DFT results

r2SCAN predicts that monoclinic Ca2Y3Pt2 (space group C2/m) has a V/N of 28 Å³/atom.
HSE06 gives Na3CrZr2S6 (space group C2/m) a calculated energy band gap of 0.0 eV.
r2SCAN predicts that MnNiCu2 (space group I-4m2) has an EFG tensor eigenvalue Vzz for Mn of -0.83 ×10²¹ V/m², a (Vxx − Vyy)/Vzz at the Mn site of 0.00, a magnitude of the Mn quadrupole coupling constant of 6.61 MHz, a highest pure quadrupole resonance frequency of manganese of 1.98 MHz, an EFG tensor eigenvalue Vzz for Ni of 0.81 ×10²¹ V/m² and a (Vxx − Vyy)/Vzz at the Ni site of 0.00.
r2SCAN+rVV10 shifted to the HSE06 gap gives C16H12Cl2OS (space group P21) a calculated offset of the absorption onset above the band gap of 0.13 eV, an E_onset (direct absorption, α = 10/μm) of 2.29 eV, an α_dir(589 nm) of 0.00 per μm and an ideal solar cell efficiency for a 0.5 μm thick absorber with direct absorption only of 13.5 %.
r2SCAN predicts that orthorhombic Dy7Ir2Te2 (space group Imm2) has a bare intraband plasma frequency ħω_p of 1.38 eV, a minimum Drude plasma frequency over polarization directions of 0.86 eV, a lowest plasmon frequency of 15.00 eV, an absorptance averaged over the solar spectrum in the opaque limit of 51 %, a T_lum (film thickness 10 nm) of 41 % and a width of the hyperbolic frequency range of 0.00 eV.
r2SCAN predicts that monoclinic Zn2SiF8 (space group C2/m) has an electron effective mass of 0.53 m_e.
r2SCAN predicts that 4H-BaCrO3 has a Curie temperature TC of 189 K, a TMF of 486 K, a Curie–Weiss temperature of 486 K and a bandwidth of the spin-wave dispersion of 362 meV.
r2SCAN gives Y3Pd2Sn4 (space group C2/m) a calculated energy band gap of 0.0 eV.
HSE06 gives orthorhombic Fr2P2S6 (space group Immm) a calculated direct gap Eg^dir of 3.01 eV, a calculated Eg (with SOC) of 2.98 eV and a calculated direct gap Eg,dir with spin-orbit coupling included of 3.01 eV.
r2SCAN predicts that normal spinel Mg2TiO4 (space group Fd-3m) has an EFG tensor eigenvalue Vzz for Mg of 0.28 ×10²¹ V/m², a (Vxx − Vyy)/Vzz at the Mg site of 0.00, a magnitude of the Mg quadrupole coupling constant of 1.36 MHz, a highest pure quadrupole resonance frequency of magnesium of 0.409 MHz, an EFG tensor eigenvalue Vzz for Ti of 0.00 ×10²¹ V/m² and an EFG tensor eigenvalue Vzz for O of 2.45 ×10²¹ V/m².
r2SCAN+U predicts that tetragonal Ca3Mn2CmO8 (space group P4mm) has a DOS at EF with SOC of 0.06 per eV per atom.
r2SCAN predicts that monoclinic Bi2GeO5 (space group C2/c) has an EFG tensor eigenvalue Vzz for Ge of -1.83 ×10²¹ V/m², a (Vxx − Vyy)/Vzz at the Ge site of 0.52, a magnitude of the Ge quadrupole coupling constant of 8.68 MHz and a highest pure quadrupole resonance frequency of germanium of 1.41 MHz.
r2SCAN+rVV10 predicts that monoclinic Re2OF8 (space group C2/m) has an E_form of -2.2 eV atom⁻¹.
r2SCAN gives tetragonal BaMgIn2Al (space group I-4m2) a CIELAB lightness L* of 80, a CIELAB a* of 3, a CIELAB yellow-blue coordinate b* of -3 and a colour coordinate C* (CIELAB) of 4.
r2SCAN+U gives rhombohedral Na2CaVCl6 (space group R3) a mean combined spin moment of each V atom and the polarization it induces of 3 μ_B.
r2SCAN predicts that monoclinic Ca4RuIn (space group C2/c) has a width of the hyperbolic frequency range of 0.00 eV and an average interband ε₂ between 800 and 2500 nm of 33.